Computed values

MgK2GeSe4 (I-42m), (001) facet, t_film = 10.0 Å by r2SCAN => conduction band minimum below the vacuum level 4.55 eV
Bi5SbSe3Te6 (Cm) by PET-OMAD-S+D3(BJ) (machine-learned potential) => atomic volume 29.7 Å³/atom
Ti2NbSi3C6 (P3m1) by PBEsol => electronic density of states near the Fermi level (within about 0.4 eV) 0.251 states/eV per atom
MgZn5STe2Se3 (Pm) by HSE06 => average distance between Se and its 4 nearest neighbours 2.506 Å, average distance between Te and its 4 nearest neighbours 2.619 Å
Ga2ScY2 (P4/mbm), V_{Sc}^{×} defect, supercell of 30 atoms by PBEsol => electronic density of states near the Fermi level (within about 0.4 eV) 1.014 states/eV per atom
CoV2BaO8 (P-3), (11-20) facet, t_film = 7.7 Å by r2SCAN => conduction band minimum below the vacuum level 6.37 eV
Nb2MoWS6Se2 (P1) by r2SCAN+D3(BJ) => enthalpy of formation -1.07 eV/atom
BiRhS2 (R-3m) by PBEsol+DMFT => highest long-lived on-site d-electron moment in the paramagnetic (PM) phase 0.028 Bohr magnetons, largest unscreened (instantaneous) d-shell local moment 1.168 Bohr magnetons
Sr2Cu2In2Se3S3 (Cm) by r2SCAN => density 5.351 g/cm3, mean NN distance 2.534 Å, unit cell dimension a 12.97 Å, lattice parameter b 3.960 Å, lattice constant c 10.46 Å, lattice parameter β (conventional cell) 91.48 °
Pd2LaO4 (I4_1/a) by optB88-vdW => electronic density of states near the Fermi level (within about 0.4 eV) 0.565 states/eV per atom
SnGe4S2Se3 (R3m), (11-20) facet, t_film = 7.8 Å by r2SCAN (remark: doubtful: it includes the strain energy of another functional's geometry) => surface energy σ 0.13 J/m^2
Ag3Cu (R-3m), (11-20) surface, 12.7 Å film by r2SCAN+SOC => work function φ 4.07 eV
AgCa2TeO6 (P1), Te_{Ca}^{×} defect (site 1 of 2), supercell of 30 atoms by mBEEF => electronic density of states near the Fermi level (within about 0.4 eV) 0.232 states/eV per atom
AgAu3 (Cmmm), V_{Au}^{×} defect (next to 4 Ag and 8 Au), 32-atom host supercell, Au-rich regime by HSE06 (remark: doubtful: it includes the strain energy of another functional's geometry) => defect formation enthalpy ΔH_f 0.73 eV
Nb5Te4 (I4/m), Al_{Nb} defect (7-fold site), x_Al = 20% by PBEsol => electronic density of states near the Fermi level (within about 0.4 eV) 0.523 states/eV per atom
orthorhombic cesium permanganate (Pnma), (001) facet, t_film = 7.9 Å by SG4 => ionization potential 7.08 eV